- AlGaInN3 (P63mc, hexagonal), neutral N vacancy (V_N) (next to 1 Ga and 3 In), supercell size: 48 atoms, reference: pure elements: r2SCAN+D3(BJ) formation energy 1.81 eV
- NbAuS3 (Cmcm, orthorhombic), neutral S interstitial (S_i), supercell size: 30 atoms, reference: pure elements: DFT (PBEsol) formation energy 1.87 eV
- Pb2InI5 (Fmmm, orthorhombic), neutral I interstitial (I_i), supercell size: 32 atoms, reference: pure elements: vdW-DF3-opt1 (remark: doubtful: it includes the strain energy of another functional's geometry) formation energy 0.71 eV
- K4BeAs2 (R-3m), neutral K vacancy (4-fold site), 49-atom cell, from the pure elements: r2SCAN meta-GGA formation energy 1.87 eV
- Li4Fe3CoO8 (C2/m), neutral Li-on-Fe antisite (site 2 of 2), 32-atom cell, from the pure elements: r2SCAN+rVV10 (remark: doubtful: it includes the strain energy of another functional's geometry) formation energy -0.46 eV
- Hf2S3Se, neutral Hf vacancy (V_Hf) (next to 3 S and 3 Se) in a sheet, supercell size: 36 atoms, reference: pure elements: r2SCAN+rVV10 (remark: doubtful: it includes the strain energy of another functional's geometry) formation energy 8.44 eV
- NbTiCAs (P-3m1, trigonal), neutral Nb antisite on the As site (Nb_As), supercell size: 32 atoms, reference: pure elements: r2SCAN+rVV10 formation energy 4.19 eV
- Ir2SrSi2 (I4/mmm, tetragonal), neutral Ir antisite on the Si site (Ir_Si), supercell size: 45 atoms, reference: pure elements: r2SCAN meta-GGA formation energy 2.45 eV
- InB4Sb5 (Cm, monoclinic), neutral Sb vacancy (V_Sb) (next to 2 B), supercell size: 30 atoms, reference: pure elements: HSE06 hybrid DFT (remark: doubtful: it includes the strain energy of another functional's geometry) formation energy 1.13 eV
- SnPdPt6 (P4/mmm, tetragonal), neutral Pt vacancy (V_Pt) (next to 4 Pd and 8 Pt), supercell size: 32 atoms, reference: pure elements: r2SCAN+SOC (remark: doubtful: it includes the strain energy of another functional's geometry) formation energy 1.52 eV
- Sc2ZrAlC (P4/mmm), neutral Sc vacancy, 30-atom cell, from the pure elements: r2SCAN meta-GGA formation energy 3.64 eV
- Sn8Cu7Au (P2/m, monoclinic), neutral Cu vacancy (V_Cu) (site 4 of 5), supercell size: 32 atoms, reference: pure elements: rev-vdW-DF2 (remark: doubtful: it includes the strain energy of another functional's geometry) formation energy 0.07 eV
- CaIr2Si (I41/amd), neutral Ca vacancy, 32-atom cell, from the pure elements: GAM (remark: doubtful: it includes the strain energy of another functional's geometry) formation energy 3.02 eV
- Sc5Y3N8 (C2/m, monoclinic), neutral Sc vacancy (V_Sc) (site 1 of 3), supercell size: 32 atoms, reference: pure elements: DFT-LDA (remark: doubtful: it includes the strain energy of another functional's geometry) formation energy 10.21 eV
- BaBS3 (P1, triclinic), neutral B vacancy (V_B) (site 2 of 2), supercell size: 30 atoms, reference: pure elements: DFT (PBEsol) formation energy 2.69 eV
- CuPt6Zr (P4/mmm, tetragonal), neutral Pt antisite on the Zr site (Pt_Zr), supercell size: 32 atoms, reference: pure elements: DFT (PBEsol) formation energy 4.62 eV